formula  system  theory  remark  result
CoAl(110) on LaScO3(001) (orthorhombic perovskite structure)  -  r2SCAN+rVV10  this method failed a lab check: a work of adhesion's change between two substrates  interface separation energy 1.63 J m-2; interfacial work of adhesion (bounded above by 2γ of the metal) 1.63 J m-2; θc 113 deg
VNi2Ga deposited on AlAs(001)  -  r2SCAN  -  interfacial energy γ 0.58 J m-2
P63/mmc Sm(0001) on I4/mcm CuAl2(110)  -  r2SCAN+rVV10  -  work of separation per unit area 2.68 J m-2; minimum interfacial distance 2.83 angstrom; ΔΦ (film relative to the substrate) -1.10 eV
Re(0001)/ZrO2(001) (tetragonal zirconia type)  -  r2SCAN+rVV10  this method failed a lab check: a work of adhesion's change between two substrates  interface separation energy 1.52 J m-2; interfacial work of adhesion (bounded above by 2γ of the metal) 1.52 J m-2; θc 122 deg
P42/mnm IrO2(110)/P42/mnm SnO2(100) junction  -  r2SCAN+rVV10  this method failed a lab check: work of separation  work of separation per unit area 0.90 J m-2
Si0.5Ge0.5 on (001) Si with S substitution for either Ge or Si at the interface  1.69×10¹⁴ per cm²  r2SCAN  the alloy is an ordered stand-in  E(impurity at interface) − E(impurity in bulk Si) -0.03 eV; segregation energy E_seg from the Si0.5Ge0.5 interior -0.04 eV; solute partitioning energy from silicon into Si0.5Ge0.5 0.02 eV
Pnma Co2Si(101)/P63/mmc YSF(0001) junction  -  r2SCAN+rVV10  this method failed a lab check: work of separation  work of separation per unit area 0.68 J m-2
Fd-3m LaNi2(110)/R-3 Zn2SiO4(11-20) junction  -  r2SCAN+rVV10  -  minimum interfacial distance 1.90 angstrom; interfacial dipole -2.48 eV
RuGa on ZnO(10-10)  -  r2SCAN  -  interfacial energy γ 1.01 J m-2
Fd-3m ZnGa2O4(100) on P63mc InN(11-20)  -  r2SCAN+rVV10  -  work of separation per unit area 2.86 J m-2; minimum interfacial distance 1.90 angstrom; interfacial dipole 1.44 eV
Hf deposited on InAlP2(110)  -  r2SCAN  -  interfacial energy γ -1.05 J m-2
amorphous Ti0.8Nb0.2O2.1 on GaN  -  dielectric-dependent PBE0  a learned potential made the glass  computed band gap of the dielectric 4.672 eV
Au(001) on AlN(10−10) (wurtzite structure)  -  r2SCAN+rVV10  -  interfacial separation 2.12 angstrom
film of Fm-3m Cu(100) on I41/a SrWO4(001)  -  r2SCAN+rVV10 with HSE06 band edges  this method failed a lab check: a barrier's change between two metals on one substrate  n-type Schottky barrier 1.16 eV; p-type Schottky barrier 4.78 eV
Tl(0001)/molybdenum disilicide-structured WSi2(110)  -  r2SCAN+rVV10  -  interface separation energy 1.42 J m-2; interfacial work of adhesion (bounded above by 2γ of the metal) 0.94 J m-2; θc 0 deg; interfacial separation 2.64 angstrom
WSe2/GaSe vdW heterojunction  -  HSE06 with r2SCAN's spin-orbit shift  -  computed bandgap of the bottom layer 2.983 eV; computed bandgap of the top layer 1.720 eV
P-3m1 Ag2F(01-11)/R-3c Zr3O(11-23) junction  -  r2SCAN+rVV10  -  work of separation per unit area 3.47 J m-2; minimum interfacial distance 2.08 angstrom; ΔΦ (film relative to the substrate) 0.81 eV
I41/amd YSi2(001) on P-4m2 Ga2AsP(001) [zincblende (100)]  -  r2SCAN+rVV10 with HSE06 band edges  this method failed a lab check: a barrier's change between two metals on one substrate  n-type Schottky barrier 0.82 eV; p-type Schottky barrier 0.94 eV
P6/mmm TaB2(10-11)/Fm-3m Al(100) junction  -  r2SCAN+rVV10  -  work of separation per unit area 2.31 J m-2; minimum interfacial distance 2.17 angstrom; ΔΦ (film relative to the substrate) 0.16 eV
C2/m TaSb2(20-1)/Pnma YAlO3(001) junction  -  r2SCAN+rVV10  -  minimum interfacial distance 2.09 angstrom; interfacial dipole 0.82 eV
P63/mmc Ti2AlC(0001)/Fm-3m Pd(111) junction  -  r2SCAN+rVV10  -  work of separation per unit area 5.65 J m-2; minimum interfacial distance 2.35 angstrom; ΔΦ (film relative to the substrate) -0.57 eV
interface of In0.0625Al0.125Ga0.8125N with AlN (substrate: GaN(0001))  -  HSE06 with spin–orbit coupling  -  conduction band offset (second layer relative to the first layer) 1.405 eV; computed bandgap of the first layer 3.163 eV; computed bandgap of the second layer 5.080 eV
amorphous Ca0.6Hf0.4O1.4 on monolayer MoTe2  -  dielectric-dependent PBE0  a learned potential made the glass; this method failed its lab check  computed band gap of the dielectric 5.956 eV
P-4m2 InGaP2(112) [zincblende (110)] on Pmc21 AlGaN2(100) [wurtzite (11-20)]  -  r2SCAN+rVV10 with HSE06 band edges  -  valence band offset (film relative to the substrate) 1.68 eV; conduction band offset (film relative to the substrate) -0.92 eV